pre-reactive complex for the protonolysis reaction WBr5 + N2H4 → W(NH2NH)Br4 + HBr in the gas phase, doublet
functional: ωB97X-D3(BJ)
W-Br distance (bond that the reaction breaks): 2.46 Å
W-Br Mayer bond order (bond that the reaction breaks): 1.06
H-N distance (bond that the reaction breaks): 1.02 Å
H-N Mayer bond order (bond that the reaction breaks): 0.98
W-N distance (bond that the reaction forms): 2.31 Å
W-N Mayer bond order (bond that the reaction forms): 0.57

gas-phase reaction between WBr5 and GeH3 yielding WBr4 and GeH3Br by abstraction
functional: ωB97X-D3(BJ)
W-Br distance (reacting bond in the first reactant): 2.39 Å
W-Br Mayer bond order (reacting bond in the first reactant): 1.20
Hirshfeld charge on the W in the first reactant: 0.39 e